Simulation summary

Calculations on AmB4O7 in Pmn21 with r2SCAN meta-GGA yield a sizes of spin moments (with spin-orbit coupling, Am) of 6.21 μB and a net spin moment (with spin-orbit coupling) of 6.87 μB per formula unit.

With r2SCAN+rVV10, we obtain for the potassium sodium silver chloride KNa2Ag3Cl6 in C2/m, monoclinic an electron density of states mass of 0.38 m_e, an effective density of conduction states at 300 K of 5.8e+18 per cm³, a distance to the next conduction band of 1.66 eV, a hole mass of 2.4 m_e, a hole density of states mass of 3.4 m_e and an effective density of valence states at 300 K of 1.6e+20 per cm³.

Calculations on the thallium manganese protactinium telluride Tl3Mn2PaTe6 in C2/m, monoclinic with r2SCAN+rVV10 shifted to the HSE06 gap yield a theoretical onset above band gap of 0.41 eV, an onset of direct absorption at 10 per μm of 1.80 eV, a direct absorption at 589 nm of 28 per μm and an efficiency of an ideal solar cell 0.5 μm thick by direct absorption of 21.5 %.

Calculations on the potassium sodium cadmium oxide KNaCd3O4 in Cm, monoclinic with r2SCAN shifted to the HSE06 gap yield a refractive index at 589 nm (along b) of 2.25, a refractive index at 589 nm (at 21° from a) of 2.28 and a refractive index at 589 nm (at 64° from c) of 2.40.

Calculations on Ca2F2O2 in C2/m, monoclinic with r2SCAN shifted to the HSE06 gap yield a refractive index at long wavelengths of 1.58, an electronic permittivity of 2.50, a refractive index at 589 nm of 1.59, a birefringence at long wavelengths of 0.115, a birefringence at 589 nm of 0.119 and a Abbe number of 74.

With r2SCAN meta-GGA, we obtain for SiO2 (silica) in Cc, monoclinic an electrons per atom (filled shells, Si 3p) of 0.9, a band centre from the valence band top (filled shells, Si 3p) of -4.59 eV, an electrons per atom (filled shells, O 2p) of 5.2 and a band centre from the valence band top (filled shells, O 2p) of -2.70 eV.

Calculations on monoclinic STa6 with r2SCAN meta-GGA yield a unscreened plasma energy of free electrons of 1.51 eV, a least unscreened plasma energy over polarisations of 1.38 eV, a lowest plasmon of 22.21 eV, a sunlight absorbed by an opaque piece of 42 %, a daylight through a 10 nm film of 17 % and a width of hyperbolic range of 0.00 eV.

Calculations on the cerium tantalum oxide Ce5Ta2O12 in C2/m, monoclinic with r2SCAN+U yield a formation energy of -3.7 eV/atom.

Calculations on intermetallic LaSc3 in P-6m2, hexagonal with r2SCAN meta-GGA yield an interband ε2 (0.5 eV) of 72, an interband ε2 (0.75 eV) of 64, an interband ε2 (1 eV) of 39, an interband ε2 (1.25 eV) of 31, an interband ε2 (1.5 eV) of 31 and an interband ε2 (2 eV) of 20.

Calculations on Rb2Sb4S7 in P21/c with r2SCAN+rVV10 yield an electron mass (at 14° from a) of 0.19 m_e, an electron mass (along b) of 0.46 m_e and an electron mass (at 14° from the normal to the ab plane) of 1.3 m_e.

Calculations on intermetallic YRh2Au in P4/mmm, tetragonal with r2SCAN meta-GGA yield a states at Fermi level with spin-orbit coupling of 0.79 per eV per atom.

With r2SCAN meta-GGA, we obtain for the lanthanum cobalt palladium nitride La2CoPdN in P4/mmm, tetragonal a wavelength (dip in reflectance) of 720 nm and a reflectance (dip in reflectance) of 45 %.

With r2SCAN+U, we obtain for the cesium lead copper fluoride Cs3Pb2CuF9 in C2/m, monoclinic an electrons per atom (filled shells, Cs 5p) of 5.9, a band centre from the valence band top (filled shells, Cs 5p) of -6.73 eV, an electrons per atom (filled shells, Pb 6s) of 1.8, a band centre from the valence band top (filled shells, Pb 6s) of -5.06 eV, an electrons per atom (filled shells, Pb 6p) of 0.7 and a band centre from the valence band top (filled shells, Pb 6p) of -4.14 eV.

Calculations on the cobalt iron oxide Co9FeO20 in P-1, triclinic with r2SCAN+U+rVV10 yield a shear modulus of 41.8 GPa, a Young's modulus of 106 GPa, a Poisson ratio of 0.27, a density of 5.02 g/cm³, a hydrostatic bulk modulus of 47.1 GPa and a universal anisotropy index of 11.

Calculations on ordered SrGa2.5Al1.5 in P-4m2, tetragonal with r2SCAN meta-GGA yield a states at the Fermi level per eV per atom of its element (Sr 4d) of 0.14, a states at the Fermi level per eV per atom of its element (Ga 4s) of 0.043, a states at the Fermi level per eV per atom of its element (Ga 4p) of 0.17 and a states at the Fermi level per eV per atom of its element (Al 3p) of 0.16.

Calculations on BiRbSSe in R3m, rhombohedral with r2SCAN shifted to the HSE06 gap + spin-orbit coupling yield a refractive index at 589 nm (across c) of 4.10 and a refractive index at 589 nm (along c) of 3.19.

With HSE06 hybrid DFT, we obtain for Co2FePaO6 in R3 a sizes of the largest moments within atomic spheres (Fe) of 4.04 μB and a sizes of the largest moments within atomic spheres (Co) of 2.57 μB.

With r2SCAN meta-GGA, we obtain for Al4SnS7 in Pmn21 an elastic constant (C11) of 53.8 GPa, an elastic constant (C12) of 15.0 GPa, an elastic constant (C13) of 7.4 GPa, an elastic constant (C22) of 47.9 GPa, an elastic constant (C23) of 4.5 GPa and an elastic constant (C33) of 71.6 GPa.

Calculations on the strontium arsenide SrAs2 in Imma, orthorhombic with HSE06 hybrid DFT yield a theoretical band gap of 0.0 eV.

With r2SCAN+rVV10, we obtain for ordered CuBr0.5Cl1.5 in C2/m, monoclinic a distance to the next valence band of its spin of 0.50 eV.

Calculations on intermetallic HfZr2Pt2 in P4/mbm, tetragonal with r2SCAN meta-GGA yield a quadrupole coupling size (Zr) of 22.2 MHz and a highest NQR line (Zr) of 6.03 MHz.

With r2SCAN meta-GGA, we obtain for Sm2Si2O7 in P21/c an electrons per atom (filled shells, Sm 5d) of 1.1, a band centre from the valence band top (filled shells, Sm 5d) of -2.91 eV, an electrons per atom (filled shells, Si 3p) of 0.9, a band centre from the valence band top (filled shells, Si 3p) of -4.13 eV, an electrons per atom (filled shells, O 2p) of 5.0 and a band centre from the valence band top (filled shells, O 2p) of -2.45 eV.

With r2SCAN+rVV10, we obtain for BS4SbSn in P21, monoclinic a bulk modulus of 21 GPa.

With r2SCAN+rVV10, we obtain for the rhodium copper antimonide RhCuSb6 in C2/m, monoclinic a volume of 25 Å³/atom.